Simulation summary

We ran r2SCAN meta-GGA on LiAl2 in Fm-3m and found that its density is 1.920 g/cm³, its mean distance to the nearest neighbour is 2.576 Å, its lattice constant a is 5.950 Å and its mean distance from the Li site to its 8 nearest neighbours is 2.576 Å.